Simulation summary

MoMn2P12 in C2/c, (001) surface, ending in P over Mn, from the bulk band edges
functional: r²SCAN
E_vac − E_CBM: 4.79 eV

HfSrO₃ in Pnma, Co_Hf center
functional: r²SCAN with HSE06 band edges
charge-state transition level (3+/2+) referenced to the VBM: 0.00 eV
charge-state transition level (3+/2+) under the CBM: 5.85 eV
charge-state transition level (2+/+) referenced to the VBM: 0.72 eV
charge-state transition level (2+/+) under the CBM: 5.13 eV
charge-state transition level (+/0) referenced to the VBM: 1.15 eV
charge-state transition level (+/0) under the CBM: 4.71 eV

Ba₆Te₅ in C2/m, neutral V_Te center, site 4h at 0 0.17 0.5, Te-rich
functional: r²SCAN+rVV10
energy of formation: 4.39 eV

huntite-type YAl₃B₄O₁₂, F_O center, site 9e at 0.15 0 0.5
functional: HSE
remark: further charges may be stable
charge-state transition level (+/−) referenced to the VBM: 5.70 eV
charge-state transition level (+/−) under the CBM: 1.67 eV

Ta₂Ge in I4/mcm, (110) facet, 2 Ta termination above Ta and, on the other side, Ta termination above 2 Ge
functional: r²SCAN
mean surface energy γ: 2.63 J/m2
mean surface stress (fxx + fyy)/2 (tension positive): 1.5 N/m

Cs2YbCl4 in I4/mmm, (110) surface, ending in half a plane of Cl over Cs2YbCl2
functional: r²SCAN+rVV10
unoccupied surface-state depth (Ec − Ess): 0.82 eV
tensile surface stress τ averaged over in-plane directions: 0.0 N/m

Ti₀.₃₅₉Zr₀.₆₄₁S₂ in P-3m1, disordered solid solution
functional: HSE
computed direct band gap: 1.78 eV
computed bandgap bowing coefficient b: 0.33 eV

W₂YKO₈ in C2/c, (110) facet, O termination above 2 O
functional: r²SCAN
surface energy: 0.71 J/m2

Na4AgF5 in Immm, S on F's site, site 2d at 0.5 0 0.5
functional: HSE
remark: further charges may be stable
charge-state transition level (0/−) referenced to the VBM: 1.49 eV
charge-state transition level (0/−) under the CBM: 2.19 eV

m-ZrO₂, Sr_Zr-Si_Zr
functional: HSE
remark: the host may rearrange around Si_Zr–Sr_Zr(0); the host may rearrange around Sr_Zr(0)
Eb (neutral pair from neutral constituents, positive means attraction): 1.49 eV

double perovskite IrPr₂NaO₆, (010) facet, O termination above O and Pr, from the bulk band edges
functional: HSE
remark: 4f levels left out
E_vac − E_VBM: 5.36 eV

Cd₂SiAs₄ in Pnma, O_As center, site 4c at 0.1 0.25 0.96, in the growth that favours it most
functional: r²SCAN with HSE06 band edges
formation energy at the VBM for charge state +1: 2.46 eV
formation energy at the VBM for charge state 0: 2.82 eV
formation energy at the VBM for charge state -1: 2.86 eV

alpha-CaSiN₂, P_Si center, site 8c at 0.23 0.52 0.81, in the growth that favours it most
functional: r²SCAN with HSE06 band edges
remark: further charges may be stable
formation energy at the VBM for charge state +1: -2.01 eV
formation energy at the VBM for charge state -1: 6.07 eV

scheelite SrWO4 in I41/a, Li on Sr's site
functional: r²SCAN with HSE06 band edges
charge-state transition level (0/−) referenced to the VBM: 1.12 eV
charge-state transition level (0/−) under the CBM: 4.92 eV

ordered W₀.₅Mo₀.₅O₂ in P-1, (100) facet, a half-occupied layer of Mo termination above O
functional: r²SCAN
surface energy: 2.39 J/m2

SbO₂F in Cc, Cl_O center, site 4a at 0.07 0.08 0.75
functional: HSE
remark: further charges may be stable
charge-state transition level (+/0) referenced to the VBM: 3.18 eV
charge-state transition level (+/0) under the CBM: 0.05 eV

NiAg₂O₂ in C2/m, (001) facet, Ag termination above O
functional: r²SCAN
tensile surface stress τ averaged over in-plane directions: 2.3 N/m

FePd0.75Ni0.25 in P4/mmm, random alloy
functional: r²SCAN
average Fe–Pd nearest-neighbor distance: 2.66 angstrom
average Fe–Ni nearest-neighbor distance: 2.60 angstrom
average first-neighbour Pd–Pd interatomic distance: 2.69 angstrom
average Pd–Ni nearest-neighbor distance: 2.63 angstrom
average first-neighbour Ni–Ni interatomic distance: 2.58 angstrom

WYN₃ in C2/c, (11-1) facet, W termination above YN
functional: r²SCAN
surface energy: 1.87 J/m2

cubic SiP₂, (111) facet, a half-occupied layer of P termination above 4 Si and, on the other side, a half-occupied layer of P termination above 3 P
functional: r²SCAN
mean surface energy γ: 1.00 J/m2
mean surface stress (fxx + fyy)/2 (tension positive): 1.5 N/m

high-pressure clinoenstatite (MgSiO₃) in C2/c, Siᵢ center
functional: DD-RSH-CAM
charge-state transition level (0/−) referenced to the VBM: 6.68 eV
charge-state transition level (0/−) under the CBM: 2.31 eV
charge-state transition level (−/2−) referenced to the VBM: 7.70 eV
charge-state transition level (−/2−) under the CBM: 1.29 eV

monoclinic Bi₂Te₄O₁₁, (001) facet, O termination above a half-occupied layer of Te₄O₂ and O, from the bulk band edges
functional: HSE
E_vac − E_VBM: 5.98 eV

In₂Li₂SiSe₆ in Cc, Li_In center, site 4a at 0.34 0.07 0.01, in the growth that favours it most
functional: r²SCAN+rVV10 with HSE06 band edges
remark: further charges may be stable
formation energy at the VBM for charge state 0: 1.97 eV
formation energy at the VBM for charge state -1: 2.50 eV
formation energy at the VBM for charge state -2: 3.64 eV

(Ni₀.₂₅Mg₀.₇₅)₂GeO₄ in Fd-3m, disordered solid solution
functional: r²SCAN+U
average Ni–O nearest-neighbor distance: 2.07 angstrom
average Mg–O nearest-neighbor distance: 2.06 angstrom